Crystal & Space group & Functional & net magnetization [μB/atom] \\
\hline
tetragonal Y3CoAg2 & P4/mmm, No. 123 & WC & 0.11 \\